1. wurtzite aluminum nitride, Y–Li complex (YAl–LiAl), charge -1, spin 1/2, about Cs symmetry, nucleus: Al with 4 N at 1.84 to 1.91 Å, 1.84 Å from the atom with the most spin, mean of 2 alike: HSE06 (remark: the isotropic part lacks core polarization) aluminum-27 A-tensor principal value closest to zero -23.9 MHz, principal ²⁷Al hyperfine coupling of second-largest magnitude -26.3 MHz, aluminum-27 A-tensor principal value with the largest magnitude -26.7 MHz